First-principles data

Task: estimate the LAK result for ZnGeN2 (zinc germanium dinitride) in P-6m2, No. 187 (remark: doubtful: the k-mesh, or the interpolation on it, may be too coarse).
Answer: D(E) averaged from about 0.2 eV below to about 0.2 eV above EF 0.330 states/eV per atom

Q: What does PBEsol give for C3Ge2Si4Sn in P3m1, No. 156 (at a pressure of 10 GPa)?
A: The D(E) averaged from about 0.2 eV below to about 0.2 eV above EF is 0.170 states/eV per atom.

Task: estimate the PBEsol result for CCrN2Nb2 in Immm, No. 71.
Answer: D(E) averaged from about 0.2 eV below to about 0.2 eV above EF 0.488 states/eV per atom, spin polarization near the Fermi level 9.12 % and max. atomic spin moment ms 1.819 Bohr magnetons

Q: What does AM05 give for ordered W0.5Mo0.5N in Imm2, No. 44 ((010) plane strained biaxially by -0.8%)?
A: The D(E) averaged from about 0.2 eV below to about 0.2 eV above EF is 0.437 states/eV per atom.

Task: estimate the optB86b-vdW result for ordered Hf0.25Ti0.75Si in Pm, No. 6.
Answer: D(E) averaged from about 0.2 eV below to about 0.2 eV above EF 0.299 states/eV per atom

Task: estimate the PBEsol result for ordered Sn0.1Ge0.9 in Imm2, No. 44 (ε_[001] = +1.6%, uniaxial).
Answer: D(E) averaged from about 0.2 eV below to about 0.2 eV above EF 0.037 states/eV per atom, strain energy Es 1.450 meV per atom and uniaxial stress (tension positive) 1.321 GPa

Task: estimate the r2SCAN result for CuFe2Ni5 in Pmmm, No. 47 (under biaxial strain of +1% in the (001) plane, other dimensions fixed).
Answer: D(E) averaged from about 0.2 eV below to about 0.2 eV above EF 0.550 states/eV per atom, spin polarization near the Fermi level -51.15 % and max. atomic spin moment ms 3.248 Bohr magnetons

Task: estimate the WC result for OsRu in Cmmm, No. 65 (in the RuFe lattice).
Answer: D(E) averaged from about 0.2 eV below to about 0.2 eV above EF 1.559 states/eV per atom, average vF 3.974 10⁵ m/s and max. atomic spin moment ms 0.000 Bohr magnetons

Q: What does r2SCAN give for Ga3S4Sb in I4/mmm, No. 139 ((001) plane strained biaxially by -1.5%) (remark: doubtful)?
A: The D(E) averaged from about 0.2 eV below to about 0.2 eV above EF is 0.407 states/eV per atom.

Task: estimate the PBE result for ordered W0.25Mo0.75 in Cmmm, No. 65.
Answer: D(E) averaged from about 0.2 eV below to about 0.2 eV above EF 0.600 states/eV per atom and average vF 7.229 10⁵ m/s

Q: What does r2SCAN give for NbPtTi2 in Fm-3m, No. 225?
A: The D(E) averaged from about 0.2 eV below to about 0.2 eV above EF is 1.020 states/eV per atom, the average vF is 2.825 10⁵ m/s, the GH is 65.38 GPa, the aggregate Young's modulus Y (VRH) is 175.1 GPa, the elastic constant C11 is 297.5 GPa and the elastic constant C12 is 123.8 GPa.

Task: estimate the r2SCAN result for Co3NiSi4 in R3, No. 146 (ε_[0001] = +2.4%, uniaxial).
Answer: D(E) averaged from about 0.2 eV below to about 0.2 eV above EF 0.386 states/eV per atom

Task: estimate the PBEsol result for Co3Ru3TaTi in P4mm, No. 99 (under biaxial strain of -3% in the (001) plane, other dimensions fixed).
Answer: D(E) averaged from about 0.2 eV below to about 0.2 eV above EF 1.049 states/eV per atom, strain energy Es 47.17 meV per atom and mean in-plane stress (negative in compression) -21.01 GPa

Q: What does r2SCAN give for FeMn2Ni4Pt in Pmm2, No. 25?
A: The D(E) averaged from about 0.2 eV below to about 0.2 eV above EF is 0.590 states/eV per atom, the spin polarization near the Fermi level is -38.41 % and the max. atomic spin moment ms is 3.641 Bohr magnetons.

Task: estimate the r2SCAN result for Si4TaTi2Zr in Pmmm, No. 47 (at a pressure of 8 GPa).
Answer: D(E) averaged from about 0.2 eV below to about 0.2 eV above EF 0.468 states/eV per atom

Task: estimate the PBE result for BaPb6Zr in P4/mmm, No. 123 (in the BaZrIn6 lattice).
Answer: D(E) averaged from about 0.2 eV below to about 0.2 eV above EF 0.617 states/eV per atom

Task: estimate the PBEsol result for In3NPAs in P3m1 (+0.75% uniaxial strain along [0001]).
Answer: D(E) averaged from about 0.2 eV below to about 0.2 eV above EF 0.131 states/eV per atom

Q: What does PBEsol give for BiO6Pb2Ta in P4/mmm, No. 123?
A: The D(E) averaged from about 0.2 eV below to about 0.2 eV above EF is 0.198 states/eV per atom.

Task: estimate the LDA+SOC result for Bi2MgSn in R3m, No. 160.
Answer: D(E) averaged from about 0.2 eV below to about 0.2 eV above EF 0.416 states/eV per atom and average vF 5.086 10⁵ m/s

Q: What does PBE give for CrSi6Zr2 in C222, No. 21?
A: The D(E) averaged from about 0.2 eV below to about 0.2 eV above EF is 0.348 states/eV per atom.

Task: estimate the PBE result for Au2FeNi4 in R-3m, No. 166.
Answer: D(E) averaged from about 0.2 eV below to about 0.2 eV above EF 1.407 states/eV per atom, spin polarization near the Fermi level -74.89 % and max. atomic spin moment ms 2.861 Bohr magnetons

Task: estimate the PBEsol result for CoNi3Si4 in R3 (-0.5% biaxial strain in the (0001) plane).
Answer: D(E) averaged from about 0.2 eV below to about 0.2 eV above EF 0.270 states/eV per atom, strain energy Es 0.602 meV per atom and mean in-plane stress (negative in compression) -1.717 GPa

Task: estimate the PBE result for In2Ag3Bi2 in C2/m (on the lattice of In2Ag3Sn2).
Answer: D(E) averaged from about 0.2 eV below to about 0.2 eV above EF 0.365 states/eV per atom

Q: What does WC+SOC give for Ge6Ta2W in C222, No. 21 (ε_[100] = -1.5%, uniaxial)?
A: The D(E) averaged from about 0.2 eV below to about 0.2 eV above EF is 0.316 states/eV per atom.